First-principles data

| Compound | Space group | Case | Functional | Remark | Result |
|---|---|---|---|---|---|
| magnesium aluminate | I4_1/amd | W_Mg center, site fraction 1/4 | r2SCAN+SOC | - | total magnetization of the cell 3.918 μB; largest atomic spin magnetic moment 2.693 μB; maximum absolute m_orb over all atomic sites 0.292 μB |
| MgSc2MoO6 | R3 | neutral Mo vacancy, 40-atom cell | TM | - | total magnetization of the cell 2 μB; largest atomic spin magnetic moment 0.545 μB |
| barium iodide | P31m | Se_I center (4-fold site), site fraction 1/18 | optB88-vdW | - | total magnetization of the cell 0.999 μB; largest atomic spin magnetic moment 0.385 μB |
| Sr2CaI6 | - | Te substituting for I (next to 2 Ca and 1 Sr) in a sheet, 1 in 18 | DFT-r2SCAN | - | total magnetization of the cell 1 μB; largest atomic spin magnetic moment 0.594 μB |
| KLaS2 | R-3m | Ti substituting for La, 1 in 7 | r2SCAN+rVV10 | - | total magnetization of the cell 1 μB; largest atomic spin magnetic moment 0.885 μB |
| cuprous chromite | C2/m | neutral Cu_Cr center, periodic cell with 32 atoms | r2SCAN-L | - | total magnetization of the cell 3 μB; largest atomic spin magnetic moment 2.692 μB |
| ClCs4I3 | Cmmm | Ba_Cs center (next to 1 Cl and 5 I), site fraction 1/16 | DFT-r2SCAN | doubtful | total magnetization of the cell 0.482 μB; largest atomic spin magnetic moment 0.061 μB |
| BaPbSn2O6 | Pmm2 | K substituting for Ba, 1 in 4 | vdW-DF2 | doubtful | total magnetization of the cell 0.010 μB; largest atomic spin magnetic moment 0.001 μB |
| AlAs5Ga4 | I-4m2 | neutral v_As center (site 1 of 3), periodic cell with 50 atoms | DFT-r2SCAN | - | total magnetization of the cell 1 μB; largest atomic spin magnetic moment 0.132 μB |
| α-lead dioxide | - | Sc_Pb center, site fraction 1/8 | rVV10 | - | total magnetization of the cell 1.025 μB; largest atomic spin magnetic moment 0.369 μB |
| fergusonite lanthanum niobate | - | In_Nb center, site fraction 1/4 | DFT-r2SCAN | - | total magnetization of the cell 2 μB; largest atomic spin magnetic moment 0.734 μB |
| Fe5Al8 | I-43m | Au substituting for Al (12-fold site), 1 in 16 | WC | doubtful | total magnetization of the cell 15.14 μB |